PBE0-D3(BJ)//ωB97X-D3(BJ) predicts that the TaBr + Br⁺ + 2e⁻ channel in the electron ionization of gas-phase TaBr2 (remark: not checked against measurements; includes a large, rough spin-orbit shift; a ground state's spin is unsure) has a thermodynamic threshold (T = 0 K) of 16.40 eV.
ωB97X-D3(BJ) predicts that gaseous Al(nPr)Cl2 (name: dichloro(propyl)aluminium) has a charge on the Al atom from Hirshfeld population analysis (HPA) of 0.52 e, a Hirshfeld charge on the propyl ligand of -0.08 e and a per-atom Cl Hirshfeld charge of -0.22 e.
ωB97M-V without VV10//ωB97X-D3(BJ) predicts that gaseous SnClI2 (name: chlorodiiodotin) (remark: not checked against measurements) has an isotropic static electronic polarizability of 19.7 Å³.
DFT-HSE06 gives C on O's site in monoclinic HfO2 (P21/c) (on the O site with 3 Hf neighbours at a mean 2.08 Å, net spin 0 μB at charge +4 and 1 μB at charge +3, in a metastable form at charge +3) (remark: it has rearranged away from the named sites; such barriers missed their lab check, and real ones can be far lower) a ΔEb for electron capture, q = +4 (classical, from potential energy curves along the configuration coordinate) of 1.19 eV and a Marcus barrier for electron capture in charge state +4 of 0.39 eV.
rev-vdW-DF2//r2SCAN+rVV10 gives the reaction C5H7O2* + H2 → Hacac + H* at a full inhibitor layer of acetylacetone (enol) (bound by Hacac + NH2* → C5H7O2* + NH3; 3.4 per nm²) on NH2/NH-terminated amorphous Si3N4 (4.3 NH2/nm², 4.3 NH/nm²) (surface cell area 1.16 nm²) (remark: r2SCAN+rVV10 missed its lab check on layers' densities and losses; a higher saddle may lie on the way; its edge-sharing tetrahedra may be unusually reactive; one patch of a glass that a learned potential made; the slab has a lower form) a transition-state energy relative to the adsorbed state of 1.98 eV and a transition-state energy relative to the separated reactants of 1.89 eV.
DFT-r2SCAN predicts that aluminum (Fm-3m) (tensile loading in the [211] direction, uniaxial stress state) (remark: past the first instability in r2SCAN) has a volume strain εV in tension at ε = 15% of 7.6 %, a volume strain εV in tension at ε = 17.5% of 8.8 %, a volume strain εV in tension at ε = 20% of 9.9 % and a volume strain εV in tension at ε = 22.5% of 11.0 %.
LAK on r2SCAN geometries predicts that an O atom (bonded to 2 In and 2 Zn; 3.41 Å from the defect) at an O vacancy (charge +2; the missing O was bonded to 1 In and 3 Zn; nearest metals Zn at 2.0 Å, Zn at 2.2 Å, Zn at 2.5 Å, In at 2.6 Å and Zn at 3.4 Å) in amorphous In-Zn oxide (In:Zn = 1:1) (remark: such values missed their lab check; a learned potential made the glass) has an oxygen-17 quadrupolar coupling C_Q of 2.28 MHz.
PBEsol ΔSCF on r2SCAN+rVV10 geometries predicts that an O atom (in OH; bonded to H, and to Si of the surface) of reacted H2O2 (split into O (on Si), OH (on Si) and H2O (with OH from the slab, with no bond to the surface)) on Si0.5Ge0.5(100) passivated with OH on the Si end and H on the Ge end of every dimer, switching sides from one dimer to the next in the row (coverage = 0.82/nm2) (remark: not checked against measurements; one random arrangement of the alloy; other products may be lower) has a ΔEB(O 1s) relative to gas-phase H2O2 (O bonded to H and O) of -4.38 eV.
scalar-relativistic MP2 predicts that the isolated neutral Xe–Ba diatomic system (classical trajectories on the repulsive branch of the lowest potential curve found, at the stated c.m. energy) (remark: not checked against measurements) has a momentum-transport cross section for collisions at 100 eV of 7.20 Å² and a momentum-transport cross section for collisions at 300 eV of 4.25 Å².
CCSD(T)//ωB97X-D3(BJ) gives cleavage of the IrF3–Cl bond in gas-phase IrF3Cl (remark: not checked against measurements) a bond dissociation energy at 0 K of 2.83 eV.
HSE06 on r2SCAN geometries predicts that a Zn atom (bonded to 4 O; 2.61 Å from the defect) at an O vacancy holding two H (charge +2; as one H on metal and a hydroxyl; the missing O was bonded to 3 Ga; nearest metals Ga at 1.8 Å, Ga at 2.4 Å, Ga at 2.8 Å, Ga at 2.9 Å and Ga at 3.1 Å) in amorphous phase of In-Ga-Zn-O with 1:4:1 cation stoichiometry (remark: such values missed their lab check; a learned potential made the glass; the sign means little, as η is near 1) has a ⁶⁷Zn NMR quadrupolar coupling parameter C_Q of 16.7 MHz.
ωB97X-D3(BJ) predicts that gaseous Hf(NMe2)(OEt) (name: (dimethylamido)(ethoxo)hafnium) has a distance between Hf and N of 2.012 Å, a distance between Hf and O of 1.899 Å and a ∠N–Hf–O of 130 degrees.
r2SCAN+rVV10 gives the etch step (*O)2(*S)SiF + CH3F(g) → (*O)2SiF2 + *S(CH3) (CH3F breaking the Si-S back bond; S in place of one of the site's O neighbours) on (101) surface of α-cristobalite SiO2 with a single-silanol density of 4.9 nm⁻² (cell area 1.63 nm²) a change in zero-point energy from the adsorbed reactant to the transition state of -0.02 eV, a ΔE_ZPE of the transition state vs. separated reactants of 0.01 eV and a change in zero-point energy upon adsorption, before reaction of 0.03 eV.
harmonic transition-state theory on rev-vdW-DF2 gives the reaction CH3C(CH)CH* → CH3CCH* + CH* on Al/Ir-terminated IrAl(110) (remark: this method missed its lab check on barriers) a base-10 logarithm of the forward reaction rate constant in s⁻¹ at 200 °C of -0.6, a base-10 logarithm of the forward reaction rate constant in s⁻¹ at 300 °C of 1.6, a base-10 logarithm of the forward reaction rate constant in s⁻¹ at 400 °C of 3.1 and a lg(k_rev/s⁻¹) at 300 °C, site-normalised, unit coverages of 1.9.
DFT-r2SCAN predicts that a stack of amorphous Al2O3 on amorphous InGaZnO4 (interface 2) (remark: one small model of the interface; the same calculation in HSE06 missed its lab check) has a valence band offset, EV(a-InGaZnO4) − EV(a-Al2O3) of -0.10 eV and a conduction band offset (CBO) of amorphous Al2O3 relative to amorphous InGaZnO4, positive if the Al2O3 CBM is higher of 2.96 eV.
LAK on r2SCAN geometries gives an H atom (neighbours Ga at 1.58 Å (which has 3 O), In at 1.94 Å (5 O); nearest O at 2.50 and 2.75 Å) at an O vacancy holding one H (charge -1; as H on metal; the missing O was bonded to 1 In and 2 Ga; nearest metals Ga at 1.8 Å, In at 2.0 Å, Ga at 2.7 Å, Ga at 3.0 Å and Ga at 3.5 Å) in amorphous In-Ga oxide (In:Ga = 3:1) (remark: such values missed their lab check, which had only other elements; a learned potential made the glass; it may ionize in a larger cell; metals trap two of the electrons, and in HSE06 such forms are almost never as stable as charge +1) a nuclear quadrupole coupling constant C_Q of ²H of 0.099 MHz and an electric field gradient asymmetry parameter of 0.18.